Simulation summary

| Formula | Space group | Functional | Remark | Energy of formation [eV/atom] |
|---|---|---|---|---|
| InAlGaSbAs2 | C2 | r²SCAN+D3(BJ) | doubtful: it includes the strain energy of another functional's geometry | -0.3 |